DFT results

- Cs4Ge3Si (P-43n): r2SCAN magnetization M 0.00 Bohr magnetons per atom
- Li13Cr3Mn2Si10HF10 (No. 99): r2SCAN magnetization M 0.00 Bohr magnetons per atom
- BaAg4Al4 (No. 97): r2SCAN magnetization M 0.00 Bohr magnetons per atom
- CsTl4InAl4Ge5O20 (P-4): HSE06 magnetization M 0.00 Bohr magnetons per atom